Calculated properties

- Cd3HgZn2S6 in P3m1, trigonal, N_S defect (site 5 of 6), substitution level 1/18: DFT (r2SCAN) (remark: doubtful: the moment doesn't fit the electron count, so bands are partly filled on this k-mesh) total magnetic moment per cell 0.552 Bohr magnetons, largest local spin magnetic moment μ_spin 0.067 Bohr magnetons
- MnPtNi2 in I-4m2, tetragonal, Zn_Mn defect, substitution level 1/8: DFT (r2SCAN) (remark: doubtful) total magnetic moment per cell 7.118 Bohr magnetons
- M'-type GdTaO4, C_O defect (3-fold site), 12.5% C-doped: DFT-PBEsol total magnetic moment per cell 16 Bohr magnetons, largest local spin magnetic moment μ_spin 6.893 Bohr magnetons
- Na2MnGeO4 in Pc, monoclinic, neutral V_Ge defect, supercell size: 32 atoms: r²SCAN+rVV10 total magnetic moment per cell 16 Bohr magnetons, largest local spin magnetic moment μ_spin 3.171 Bohr magnetons
- Si2CN4 in Aea2, orthorhombic, Ir_Si defect, substitution level 1/8: PBEsol+SOC total magnetic moment per cell 0.919 Bohr magnetons, largest local spin magnetic moment μ_spin 0.422 Bohr magnetons, highest atom-resolved orbital moment mL in absolute value 0.111 Bohr magnetons
- Lu2Si2O7 in C2/m, Cd substituting for Lu, 1 in 6: DFT-PBEsol total magnetic moment per cell 1 Bohr magnetons, largest local spin magnetic moment μ_spin 0.126 Bohr magnetons
- PtAgO2 in P2/m, monoclinic, Pd_Ag defect (site 2 of 2), substitution level 1/6: DFT-PBEsol (remark: doubtful: it relaxed to a cell whose proportions differ from the given one's by over 8%) total magnetic moment per cell 0.996 Bohr magnetons, largest local spin magnetic moment μ_spin 0.419 Bohr magnetons
- ZnWO4 in P2/c, As substituting for O (2-fold site), 1 in 16: r²SCAN+D3(BJ)-ATM total magnetic moment per cell 1 Bohr magnetons, largest local spin magnetic moment μ_spin 0.354 Bohr magnetons
- MgCd4ZnTe6 in P3m1, trigonal, Sb_Te defect (site 5 of 6), 16.7% Sb-doped: DFT-PBEsol (remark: doubtful) total magnetic moment per cell 0.161 Bohr magnetons, largest local spin magnetic moment μ_spin 0.067 Bohr magnetons
- CaMg2PAs in P3m1, trigonal, neutral As_i defect, supercell size: 30 atoms: DFT-PBEsol (remark: doubtful) total magnetic moment per cell 0.450 Bohr magnetons, largest local spin magnetic moment μ_spin 0.083 Bohr magnetons
- Ba3RhC3N3 in P63/m, B substituting for C, 1 in 12: HLE16 total magnetic moment per cell 0.999 Bohr magnetons, largest local spin magnetic moment μ_spin 0.209 Bohr magnetons
- orthorhombic MgGeN2, Ir_Ge defect, substitution level 1/8: DFT-PBEsol total magnetic moment per cell 1 Bohr magnetons, largest local spin magnetic moment μ_spin 0.442 Bohr magnetons
- Ag3MnP2O8 in P-1, triclinic, neutral O_i defect, supercell size: 42 atoms: N12 (remark: doubtful: the run may have ended in a false, metastable or unconverged electronic or spin state) total magnetic moment per cell 14 Bohr magnetons
- cubic RbNiF3 in Pm-3m, neutral Rb interstitial, 30-atom cell: DFT-PBEsol (remark: doubtful) total magnetic moment per cell 0.000 Bohr magnetons, largest local spin magnetic moment μ_spin 1.462 Bohr magnetons
- Tl4SiS4 in Cc, monoclinic, Hg_Tl defect (site 1 of 4), substitution level 1/16: DFT-PBEsol (remark: doubtful) total magnetic moment per cell 0.259 Bohr magnetons, largest local spin magnetic moment μ_spin 0.051 Bohr magnetons
- Hg2Zn2Se3Te in P-4m2, tetragonal, neutral F_i defect, supercell size: 32 atoms: r²SCAN+D3(BJ)-ATM (remark: doubtful) total magnetic moment per cell 0.179 Bohr magnetons, largest local spin magnetic moment μ_spin 0.107 Bohr magnetons
- Ag2SiS3 in P21/c, monoclinic, Pt_Ag defect (4-fold site), 6.25% Pt-doped: DFT-PBEsol total magnetic moment per cell 1 Bohr magnetons, largest local spin magnetic moment μ_spin 0.321 Bohr magnetons
- GeNO2 in Pm, monoclinic, neutral V_N defect (site 1 of 2), supercell size: 32 atoms: r²SCAN+rVV10 total magnetic moment per cell 3 Bohr magnetons, largest local spin magnetic moment μ_spin 2.791 Bohr magnetons
- BaVO3Cl in Pnma, orthorhombic, F_O defect (2-fold site), substitution level 1/24: vdW-DF-C09 total magnetic moment per cell 1 Bohr magnetons, largest local spin magnetic moment μ_spin 0.774 Bohr magnetons
- tetragonal BaWO4, Gd_W defect, substitution level 1/4: r²SCAN+SOC total magnetic moment per cell 3.977 Bohr magnetons, largest local spin magnetic moment μ_spin 6.686 Bohr magnetons, highest atom-resolved orbital moment mL in absolute value 0.018 Bohr magnetons
- MgCrP2O7 in C2, monoclinic, neutral V_O defect (site 3 of 4), supercell size: 33 atoms: r²SCAN+rVV10 total magnetic moment per cell 12 Bohr magnetons, largest local spin magnetic moment μ_spin 3.353 Bohr magnetons
- LuGe2TaO8 in I-4, neutral Ge vacancy (site 1 of 2), 24-atom cell: DFT-PBEsol total magnetic moment per cell 4 Bohr magnetons, largest local spin magnetic moment μ_spin 0.647 Bohr magnetons
- SnS2 in Fd-3m, cubic, Fe_Sn defect, 6.25% Fe-doped: r²SCAN+rVV10 total magnetic moment per cell 2 Bohr magnetons, largest local spin magnetic moment μ_spin 2.108 Bohr magnetons
- Cu2InAlO4 in P2/m, monoclinic, N_O defect (next to 1 Al, 1 Cu and 2 In), substitution level 1/16: DFT (r2SCAN) total magnetic moment per cell 1 Bohr magnetons, largest local spin magnetic moment μ_spin 0.181 Bohr magnetons
- Rb2MnHgCl6 in I4/mmm, tetragonal, Se_Cl defect, substitution level 1/18: DFT-PBEsol (remark: not the ground state) total magnetic moment per cell 14 Bohr magnetons, largest local spin magnetic moment μ_spin 4.099 Bohr magnetons
- Ca2Al2O5 in Fmmm, orthorhombic, Zn_Al defect (4-fold site), substitution level 1/8: r²SCAN+D3(BJ) (remark: doubtful: the moment doesn't fit the electron count, so bands are partly filled on this k-mesh) total magnetic moment per cell 0.778 Bohr magnetons, largest local spin magnetic moment μ_spin 0.074 Bohr magnetons
- LiLa2FeO6 in R-3, rhombohedral, Ga_Fe defect, substitution level 1/4: DFT-PBEsol (remark: not the ground state) total magnetic moment per cell 11 Bohr magnetons, largest local spin magnetic moment μ_spin 2.209 Bohr magnetons
- ReOF2, Mn substituting for Re in a sheet, 1 in 8: optB88-vdW (remark: doubtful: the moment doesn't fit the electron count, so bands are partly filled on this k-mesh) total magnetic moment per cell 1.333 Bohr magnetons, largest local spin magnetic moment μ_spin 2.630 Bohr magnetons
- HfGeSiN4 in Cm, monoclinic, neutral V_Si defect (4-fold site), supercell size: 28 atoms: DFT-PBEsol (remark: doubtful: the moment doesn't fit the electron count, so bands are partly filled on this k-mesh) total magnetic moment per cell 1.027 Bohr magnetons, largest local spin magnetic moment μ_spin 0.526 Bohr magnetons
- double perovskite MgLa2GeO6, Zr_La defect, substitution level 1/6: r²SCAN+D3(BJ) total magnetic moment per cell 1 Bohr magnetons, largest local spin magnetic moment μ_spin 0.469 Bohr magnetons
- Ga4BAs3Sb2 in R3m, rhombohedral, neutral H_i defect, supercell size: 40 atoms: r²SCAN+D3(BJ) (remark: doubtful) total magnetic moment per cell 1 Bohr magnetons, largest local spin magnetic moment μ_spin 0.170 Bohr magnetons
- Ba2SrPbSe4 in P2/m, monoclinic, neutral V_Ba defect (site 2 of 2), supercell size: 32 atoms: SOGGA (remark: doubtful) total magnetic moment per cell 0.244 Bohr magnetons, largest local spin magnetic moment μ_spin 0.020 Bohr magnetons